Relaxed structures from a DFT study of amorphous Ru50Mo50; melt-quenched

They can include metastable forms, forms that only their symmetry keeps from distorting, and reference structures, such as a clean host or a free molecule. Many lattices were held, and may come from another functional. Learned potentials proposed many of the starting structures, and made any amorphous part.

A cell of the glass (70 Mo and 70 Ru atoms), relaxed in PBEsol with its volume free:
140
Lattice="12.7029 0 0 0 12.7029 0 0 0 12.7029" pbc="T T T"
Mo 8.429 8.992 0.034
Mo 8.703 3.774 0.099
Ru 8.537 6.345 0.225
Mo 4.357 11.065 0.236
Mo 0.672 4.297 0.299
Ru 10.953 5.034 0.304
Ru 3.457 5.791 0.257
Mo 0.278 12.016 0.282
Mo 8.769 0.783 0.352
Mo 11.429 2.53 0.517
Mo 5.023 3.417 0.486
Mo 1.237 6.947 0.476
Mo 5.977 7.011 0.612
Ru 6.126 9.507 1.238
Mo 10.032 11.14 1.184
Ru 1.196 1.595 1.301
Ru 7.047 2.211 1.493
Mo 3.808 1.316 1.627
Mo 2.082 9.245 1.629
Ru 2.305 11.813 1.808
Mo 6.253 12.378 1.923
Ru 11.325 0.538 2.109
Mo 7.213 4.798 2.11
Mo 2.402 4.035 2.256
Mo 10.036 6.2 2.291
Ru 4.223 7.918 2.265
Mo 9.671 2.928 2.438
Ru 4.701 5.271 2.376
Ru 7.811 7.602 2.423
Ru 10.186 8.902 2.449
Ru 12.617 5.463 2.478
Ru 12.388 10.688 2.491
Mo 12.621 7.991 2.576
Mo 7.901 10.457 2.668
Mo 4.402 10.653 2.842
Ru 8.674 0.438 2.895
Ru 2.245 6.537 3.038
Mo 12.643 2.877 3.116
Ru 5.084 2.807 3.216
Mo 0.782 0.152 3.531
Ru 5.997 9.084 3.898
Mo 10.134 11.282 3.928
Ru 3.798 0.101 3.987
Ru 2.375 2.275 4.023
Mo 6.021 6.653 3.989
Mo 1.797 10.146 4.02
Mo 7.566 2.347 4.147
Ru 10.912 4.292 4.181
Mo 8.518 5.306 4.25
Ru 6.383 0.002 4.298
Mo 10.727 1.452 4.5
Ru 10.976 6.934 4.485
Mo 3.693 4.621 4.685
Ru 1.039 4.724 4.652
Mo 8.762 8.503 4.654
Ru 3.797 7.759 4.846
Mo 11.813 9.261 4.776
Mo 1.111 7.768 5.294
Mo 6.283 4.258 5.354
Ru 3.954 10.412 5.444
Ru 7.63 10.656 5.412
Ru 12.265 11.695 5.365
Ru 8.677 0.326 5.596
Mo 4.62 2.012 5.61
Ru 0.433 1.344 5.719
Mo 2.523 0.023 6.09
Ru 9.223 2.916 6.106
Ru 7.586 6.838 6.242
Ru 11.892 3.435 6.393
Mo 12.39 5.979 6.437
Mo 5.9 8.991 6.413
Mo 10.031 10.74 6.393
Ru 9.942 5.397 6.513
Mo 2.497 5.943 6.494
Ru 1.528 10.261 6.514
Mo 2.116 3.066 6.609
Mo 5.133 6.271 6.659
Mo 5.618 12.025 6.668
Ru 6.767 1.693 6.801
Ru 10.148 7.966 6.782
Mo 10.747 0.779 7.062
Mo 3.327 8.575 7.371
Mo 7.625 4.377 7.465
Mo 12.116 9.14 7.552
Ru 8.129 9.155 7.707
Mo 4.224 4.031 7.754
Ru 0.249 12.052 7.879
Mo 4.115 1.234 8.028
Ru 3.509 11.219 7.997
Mo 8.126 11.924 7.955
Mo 0.385 1.986 8.291
Ru 0.853 4.763 8.395
Mo 1.102 7.399 8.44
Mo 10.701 3.845 8.504
Ru 8.647 6.58 8.491
Ru 5.971 10.502 8.61
Mo 8.622 1.941 8.705
Ru 11.294 6.542 8.671
Ru 5.758 7.963 8.734
Ru 3.416 6.363 8.894
Mo 10.494 10.951 8.887
Ru 6.084 2.825 9.035
Ru 1.475 9.98 9.127
Mo 6.109 5.521 9.205
Mo 11.217 0.814 9.527
Ru 6.44 0.329 9.561
Ru 2.267 2.823 9.578
Mo 2.105 12.684 9.634
Ru 3.812 9.239 9.834
Ru 8.194 4.27 10.019
Mo 9.711 8.295 10.019
Ru 8.068 10.173 10.116
Ru 12.083 8.839 10.207
Ru 8.897 12.657 10.434
Ru 12.3 3.633 10.489
Ru 12.595 11.488 10.516
Mo 4.503 11.662 10.457
Mo 4.286 1.792 10.594
Ru 4.298 4.318 10.586
Mo 1.938 5.196 10.729
Ru 9.973 5.741 10.787
Mo 7.511 7.235 10.803
Ru 1.813 7.983 10.869
Mo 9.993 2.595 10.99
Mo 12.408 6.308 11.04
Mo 4.67 6.907 11.013
Ru 0.564 1.416 11.321
Mo 7.201 2.176 11.311
Ru 5.964 9.299 11.283
Mo 10.319 10.548 11.511
Ru 2.134 10.526 11.652
Ru 6.506 4.917 11.858
Ru 10.969 0.337 12.006
Ru 2.759 0.356 12.195
Ru 2.678 2.983 12.269
Mo 7.277 11.408 12.251
Ru 5.526 0.675 12.434
Ru 3.714 8.594 12.534
Ru 10.855 7.771 12.59
Mo 0.014 9.401 12.67

A cell of the glass (70 Mo and 70 Ru atoms), relaxed in PBEsol with its volume free:
140
Lattice="12.6949 0 0 0 12.6949 0 0 0 12.6949" pbc="T T T"
Mo 8.424 8.993 0.031
Mo 8.7 3.785 0.086
Ru 3.494 5.753 0.22
Ru 8.527 6.35 0.227
Mo 4.343 11.054 0.249
Mo 8.784 0.801 0.34
Mo 0.68 4.307 0.3
Ru 10.953 5.035 0.296
Mo 0.307 11.97 0.29
Mo 11.435 2.525 0.509
Mo 5.017 3.385 0.498
Mo 1.276 6.904 0.471
Mo 5.97 7.02 0.636
Ru 6.122 9.51 1.241
Mo 10.027 11.139 1.184
Ru 1.208 1.589 1.302
Ru 7.068 2.22 1.5
Mo 3.807 1.297 1.645
Mo 2.064 9.271 1.568
Ru 2.297 11.826 1.869
Mo 6.268 12.377 1.925
Ru 11.336 0.538 2.103
Mo 7.211 4.796 2.108
Mo 2.39 4.041 2.268
Mo 10.016 6.189 2.285
Ru 4.192 7.933 2.269
Mo 9.689 2.942 2.425
Ru 4.696 5.258 2.365
Ru 7.806 7.608 2.431
Ru 10.168 8.901 2.446
Ru 12.587 5.467 2.489
Mo 12.598 7.981 2.528
Ru 12.388 10.675 2.484
Mo 7.891 10.458 2.676
Mo 4.41 10.676 2.85
Ru 8.687 0.446 2.877
Ru 2.223 6.558 3.044
Mo 12.643 2.889 3.106
Ru 5.087 2.788 3.232
Mo 0.774 0.168 3.555
Ru 5.984 9.064 3.893
Mo 10.137 11.277 3.911
Ru 3.793 0.117 4.034
Ru 2.355 2.27 4.037
Mo 5.998 6.632 3.967
Mo 1.806 10.067 3.986
Mo 7.615 2.395 4.154
Ru 10.895 4.295 4.201
Ru 6.379 0.101 4.294
Mo 8.496 5.317 4.265
Mo 10.718 1.475 4.476
Ru 10.932 6.935 4.484
Mo 3.681 4.627 4.678
Ru 1.027 4.727 4.66
Mo 8.735 8.505 4.661
Mo 11.798 9.233 4.75
Ru 3.795 7.742 4.858
Mo 1.104 7.749 5.285
Ru 12.271 11.659 5.345
Mo 6.256 4.262 5.361
Ru 3.946 10.41 5.423
Ru 7.624 10.676 5.39
Ru 8.688 0.333 5.56
Mo 4.608 2.032 5.632
Ru 0.396 1.314 5.757
Mo 2.519 0.032 6.133
Ru 9.253 2.893 6.173
Ru 7.561 6.854 6.246
Ru 11.883 3.432 6.398
Mo 12.377 5.981 6.43
Mo 5.891 9.016 6.399
Mo 10.033 10.744 6.381
Ru 9.924 5.408 6.521
Mo 2.488 5.925 6.518
Ru 1.544 10.268 6.49
Mo 2.077 3.07 6.613
Mo 5.623 12.017 6.636
Mo 5.126 6.27 6.652
Ru 6.78 1.683 6.795
Ru 10.137 7.982 6.786
Mo 10.709 0.764 7.076
Mo 3.315 8.564 7.354
Mo 7.628 4.372 7.453
Mo 12.133 9.13 7.515
Ru 8.129 9.178 7.684
Mo 4.192 4.023 7.757
Mo 8.119 11.925 7.936
Ru 0.212 12.021 7.86
Mo 4.097 1.225 8.034
Ru 3.534 11.183 7.993
Mo 0.398 1.956 8.308
Ru 0.736 4.718 8.409
Mo 1.105 7.364 8.431
Mo 10.705 3.871 8.524
Ru 8.616 6.595 8.489
Ru 5.971 10.497 8.607
Mo 8.609 1.933 8.718
Ru 11.261 6.553 8.658
Ru 5.781 7.95 8.704
Ru 3.431 6.367 8.894
Mo 10.48 10.94 8.877
Ru 6.071 2.822 9.016
Ru 1.47 9.963 9.088
Mo 6.107 5.499 9.196
Mo 11.226 0.825 9.545
Ru 6.439 0.33 9.551
Ru 2.276 2.828 9.568
Mo 2.112 12.645 9.611
Ru 3.816 9.219 9.812
Ru 8.179 4.266 10.014
Mo 9.689 8.299 10.014
Ru 8.064 10.189 10.105
Ru 12.068 8.821 10.165
Ru 8.906 12.657 10.428
Ru 12.322 3.591 10.531
Ru 12.596 11.469 10.504
Mo 4.51 11.643 10.464
Mo 4.28 1.774 10.588
Ru 4.303 4.308 10.586
Mo 1.944 5.196 10.706
Ru 9.96 5.742 10.777
Mo 7.5 7.236 10.802
Ru 1.818 7.971 10.847
Mo 9.99 2.596 10.983
Mo 12.398 6.308 11.014
Mo 4.693 6.907 10.995
Ru 0.59 1.379 11.323
Mo 7.178 2.19 11.305
Ru 5.964 9.308 11.273
Mo 10.321 10.539 11.502
Ru 2.156 10.513 11.579
Ru 6.49 4.922 11.879
Ru 10.985 0.325 12.008
Ru 2.769 0.333 12.206
Mo 7.282 11.407 12.25
Ru 2.672 2.973 12.257
Ru 5.535 0.672 12.435
Ru 3.725 8.583 12.513
Ru 10.839 7.761 12.59
Mo 0.022 9.363 12.608

A cell of the glass (70 Mo and 70 Ru atoms), relaxed in PBEsol with its volume free:
140
Lattice="12.689 0 0 0 12.689 0 0 0 12.689" pbc="T T T"
Ru 7.16 7.932 0.136
Ru 0.722 4.997 0.181
Ru 4.708 12.134 0.341
Ru 5.651 5.614 0.378
Ru 6.82 3.249 0.518
Mo 0.582 0.778 0.65
Mo 9.437 7.015 0.664
Mo 2.178 11.302 0.693
Ru 9.039 12.065 0.75
Mo 12.155 3.123 1.047
Mo 2.284 3.194 1.382
Ru 2.943 5.943 1.478
Ru 0.843 7.218 1.494
Ru 11.267 8.723 1.511
Ru 11.343 11.328 1.545
Mo 9.385 3.913 1.601
Ru 3.204 8.894 1.633
Mo 5.584 9.569 1.583
Ru 8.24 1.51 1.881
Mo 11.337 5.806 1.928
Mo 6.837 12.008 1.929
Ru 2.822 0.845 1.963
Mo 5.439 1.395 1.982
Mo 7.605 5.85 2.001
Mo 8.783 9.73 1.986
Mo 10.796 1.131 2.084
Mo 4.646 3.944 2.22
Mo 0.884 9.649 2.437
Mo 4.983 6.945 2.518
Ru 4.136 11.466 2.771
Mo 0.949 4.972 3.108
Mo 0.603 12.12 3.058
Ru 0.68 2.012 3.236
Mo 6.957 3.355 3.207
Ru 7.073 8.16 3.237
Ru 9.671 7.508 3.31
Ru 11.279 3.594 3.426
Ru 9.245 12.177 3.522
Mo 12.388 7.443 3.736
Ru 2.36 7.682 3.812
Mo 11.165 10.116 3.812
Ru 6.636 10.737 3.927
Ru 9.086 4.952 4.019
Ru 3.471 5.355 4.027
Ru 9.262 2.303 4.092
Mo 4.61 9.272 4.106
Ru 4.595 1.783 4.197
Mo 7.102 0.789 4.297
Ru 6.511 5.7 4.291
Ru 2.429 0.417 4.553
Ru 8.701 9.507 4.697
Mo 2.448 10.423 4.716
Mo 11.33 0.792 4.762
Mo 2.419 3.193 4.75
Mo 4.825 12.166 5.2
Mo 11.174 5.807 5.282
Mo 5.085 3.877 5.395
Ru 4.665 7.168 5.366
Ru 0.512 8.976 5.402
Mo 12.657 3.445 5.472
Ru 8.488 6.996 5.567
Mo 0.195 11.505 5.629
Mo 7.631 3.515 5.735
Ru 10.757 8.352 5.739
Mo 1.307 5.719 5.794
Ru 10.151 11.211 5.873
Ru 6.618 8.72 6.054
Mo 8.943 0.769 6.281
Mo 7.301 11.41 6.289
Mo 0.919 1.275 6.471
Ru 6.253 1.502 6.609
Mo 2.57 7.76 6.583
Mo 4.371 9.971 6.64
Mo 3.683 2.03 6.845
Mo 10.669 2.616 6.931
Mo 6.38 5.935 6.948
Ru 2.691 12.051 6.883
Ru 9.308 4.864 6.952
Ru 3.757 5.326 7.13
Ru 8.908 9.228 7.325
Ru 11.335 0.083 7.55
Ru 1.681 3.576 7.546
Ru 12.632 7.513 7.456
Mo 11.645 9.943 7.582
Ru 1.693 9.746 7.715
Mo 12.048 4.886 7.771
Ru 8.245 2.632 8.025
Mo 10.009 6.954 7.958
Ru 4.841 7.856 7.98
Mo 4.949 12.523 8.003
Ru 5.735 3.642 8.12
Ru 6.499 10.176 8.298
Ru 7.417 7.6 8.523
Mo 9.22 11.36 8.488
Ru 1.74 6.025 8.557
Mo 0.795 11.933 8.595
Ru 7.379 0.282 8.654
Mo 12.577 2.102 8.895
Ru 2.474 1.205 8.957
Mo 7.756 5.013 9.088
Mo 3.822 10.548 9.101
Mo 3.441 3.588 9.421
Ru 10.048 1.304 9.468
Mo 10.194 4.024 9.587
Ru 4.241 6 9.693
Mo 2.79 8.322 9.715
Ru 10.465 8.874 9.667
Ru 11.788 6.536 9.809
Ru 0.222 9.04 9.809
Ru 11.295 11.367 9.941
Ru 5.18 1.59 9.967
Mo 0.571 4.331 10.172
Ru 8.045 9.585 10.301
Mo 7.588 2.411 10.391
Mo 5.638 8.721 10.353
Mo 5.854 11.738 10.496
Mo 9.23 6.987 10.681
Ru 0.656 0.309 10.795
Ru 6.541 6.484 10.816
Ru 1.892 10.753 10.758
Ru 5.629 4.085 10.873
Ru 8.669 12.158 10.888
Ru 1.723 6.481 11.04
Mo 3.258 0.252 11.135
Ru 11.762 2.409 11.27
Ru 1.749 2.567 11.515
Ru 4.073 9.998 11.823
Mo 3.332 4.707 11.941
Mo 8.196 4.84 11.857
Mo 10.943 0.153 11.998
Mo 10.906 4.955 11.963
Mo 11.941 7.571 12.064
Mo 9.904 9.803 12.08
Mo 6.812 0.832 12.242
Mo 9.382 2.297 12.219
Mo 4.135 7.471 12.23
Ru 1.703 8.723 12.235
Mo 12.485 10.522 12.22
Mo 7.049 10.515 12.418
Ru 4.375 2.243 12.476

A cell of the glass (70 Mo and 70 Ru atoms), relaxed in PBEsol with its volume free:
140
Lattice="12.6944 0 0 0 12.6944 0 0 0 12.6944" pbc="T T T"
Mo 4.4 4.637 0.138
Mo 1.542 4.629 0.25
Mo 6.564 9.478 0.209
Mo 2.62 7.506 0.396
Mo 6.844 3.808 0.837
Ru 11.566 4.117 0.865
Ru 11.533 0.68 1.043
Mo 6.666 6.421 0.986
Ru 5.275 1.481 1.124
Ru 0.233 9.138 1.055
Ru 10.81 10.841 1.299
Mo 8.019 1.285 1.405
Ru 5.314 11.463 1.431
Ru 0.975 1.879 1.524
Ru 0.279 6.53 1.545
Mo 10.638 8.009 1.542
Ru 0.779 11.581 1.501
Ru 9.21 5.769 1.552
Ru 8.208 11.377 1.743
Ru 3.046 10.412 1.758
Ru 8.005 8.354 1.938
Mo 2.921 0.329 2.148
Ru 3.363 3.248 2.1
Mo 4.735 7.988 2.105
Ru 9.364 3.14 2.218
Ru 2.864 5.849 2.255
Mo 0.858 4.125 2.726
Ru 5.24 5.243 2.676
Ru 1.928 8.267 2.842
Mo 10.157 0.079 3.048
Ru 6.464 0.185 3.138
Ru 11.573 2.504 3.193
Mo 11.102 5.4 3.192
Mo 6.525 9.996 3.233
Mo 6.312 2.95 3.273
Mo 9.594 9.798 3.369
Mo 7.955 4.929 3.533
Mo 12.17 10.345 3.504
Mo 0.071 0.209 3.699
Ru 12.004 7.888 3.747
Ru 4.328 1.555 3.832
Ru 9.352 7.251 3.947
Mo 6.52 7.299 4.01
Mo 1.961 10.834 3.95
Ru 4.514 11.561 4.018
Ru 1.599 2.17 4.145
Ru 8.308 1.503 4.246
Mo 1.018 6.196 4.211
Mo 4.142 9.049 4.465
Mo 3.263 4.119 4.597
Mo 3.683 6.614 4.645
Mo 8.117 11.501 4.715
Ru 9.875 3.902 4.975
Ru 5.811 4.986 5.243
Mo 2.68 0.282 5.299
Ru 12.547 3.782 5.329
Ru 1.593 8.645 5.321
Mo 10.566 1.554 5.51
Mo 10.685 11.593 5.546
Ru 6.081 0.379 5.627
Ru 11.021 6.18 5.629
Mo 8.157 8.75 5.736
Ru 10.68 9.028 5.651
Ru 6.057 10.101 5.843
Mo 7.647 3.113 5.984
Ru 8.141 5.97 5.972
Mo 4.907 2.615 6.138
Mo 0.388 11.023 6.127
Mo 0.201 1.031 6.282
Mo 1.397 5.483 6.457
Mo 5.78 7.376 6.535
Mo 3.535 10.948 6.491
Ru 8.442 0.334 6.765
Mo 2.301 2.695 6.806
Mo 12.587 7.776 6.939
Mo 3.043 7.724 7.131
Mo 3.971 5.218 7.303
Mo 9.583 4.724 7.612
Mo 9.066 10.622 7.563
Ru 4.307 0.524 7.662
Mo 9.775 7.512 7.667
Mo 11.966 2.915 7.785
Ru 6.359 4.519 7.765
Ru 1.898 12.606 7.806
Ru 10.887 0.108 7.929
Ru 1.659 9.721 7.913
Mo 6.393 11.68 7.887
Ru 9.42 2.323 7.996
Ru 6.728 1.87 8.055
Ru 11.945 5.429 8.054
Ru 4.536 9.493 8.088
Ru 7.108 9.035 8.161
Mo 11.536 9.814 8.168
Ru 1.785 4.376 8.601
Ru 4.271 2.93 8.664
Mo 7.552 6.474 8.668
Ru 1.406 7.043 8.941
Mo 5.024 7.193 9.133
Mo 0.914 1.912 9.3
Ru 0.19 11.799 9.362
Mo 8.575 0.442 9.532
Ru 11.623 7.459 9.56
Mo 7.904 3.537 9.769
Ru 9.297 8.665 9.798
Mo 2.927 11.184 9.798
Mo 5.66 0.374 9.957
Ru 4.989 4.874 10.045
Ru 10.319 11.093 9.997
Ru 3.166 0.976 10.063
Mo 10.705 3.626 10.134
Ru 9.514 5.844 10.139
Ru 0.607 9.384 10.134
Mo 7.701 10.824 10.182
Mo 11.402 0.918 10.344
Ru 3.1 8.593 10.32
Ru 5.249 10.392 10.348
Mo 0.189 4.912 10.484
Mo 6.978 8.147 10.687
Ru 2.614 3.481 10.765
Mo 2.826 5.947 10.75
Mo 5.185 2.572 11.297
Ru 7.059 5.539 11.259
Ru 7.544 1.927 11.641
Ru 0.691 7.315 11.644
Mo 11.236 8.819 11.722
Ru 0.15 2.631 11.791
Mo 12.131 11.188 11.85
Mo 1.162 0.293 11.88
Ru 4.933 7.082 11.904
Ru 1.93 10.36 12.075
Mo 3.887 12.188 12.147
Mo 9.465 12.44 12.139
Ru 9.059 4.281 12.238
Mo 11.138 6.145 12.233
Ru 8.851 7.36 12.219
Mo 6.761 12.158 12.163
Mo 8.98 9.885 12.339
Mo 10.146 2.151 12.388
Ru 4.227 9.434 12.522
Ru 3.008 1.861 12.612
